{"compound": "adsorbate-free W(110) against non-crystalline Si3N4 with 4.3 NH2 and 4.3 NH per square nanometre", "system": "initial uptake of Mo(CO)6 after the inhibitor 2,2,6,6-tetramethyl-3,5-heptanedione (enol) (100 Pa; a full layer wherever it stays), precursor partial pressure 10 Pa", "method": "transition-state theory on optB88-vdW//r2SCAN+rVV10 (no better than guessing on published processes)", "remark": "r2SCAN+rVV10 missed its lab check on sticking probabilities; first steps on ideal surfaces, not a film's selectivity; one patch of a glass that a learned potential made; the slab has a lower form; this approach missed its lab check on selectivity; uptake on W(110) is rough", "log10(R_W(110)/R_Si3N4) for uptake at 150 °C": 7.2, "log10(R_W(110)/R_Si3N4) for uptake at 250 °C": 5.5, "log10(R_W(110)/R_Si3N4) for uptake at 350 °C": 4.3}